First-principles data

LC-ωPBE-D3(BJ)/SMD//B3LYP-D4 run on the aqueous cleavage of the Si-O bond of Si(CH3)2-O in the ring Si(CH3)2O(SiH2O)2 (a cluster model of a low-k organosilicate) by acid hydrolysis with H3O⁺, 3 further explicit waters, etchant at 1 mol/L, direct path with no adduct (remark: this method missed its lab check; the change with temperature is unreliable; probably too high, as the hydronium must stay beside the bond) finished: base-10 logarithm of the per-bond Eyring rate in s⁻¹ at 80 °C and an etchant concentration of 1 mol L⁻¹ = -4.0, base-10 logarithm of the per-bond Eyring rate in s⁻¹ at 160 °C and an etchant concentration of 1 mol L⁻¹ = -2.7
r2SCAN+rVV10 run on co-substituted orthorhombic Hf0.5Zr0.5O2 (space group Pbcn, No. 60) with 6.25% Sc occupancy of the cation sites and 3.12% F occupancy of the anion sites, fully relaxed, single Hf15Zr15Sc2O62F2 SQS finished: effective number of nearest neighbors of O = 2.9, average bond distance of O to its bonded neighbors = 2.084 Å, effective number of nearest neighbors of F = 2.9, average bond distance of F to its bonded neighbors = 2.212 Å